Calculated properties

[r2SCAN] BaMgPF (P4/nmm): density = 3.97 g/cm³, energy above competing phases = -31 meV/atom, cohesive energy = 4.31 eV/atom
[PBEsol] CsRu₄Ga₂Sb₂ (P4/mmm, #123): volume = 20.7 Å³/atom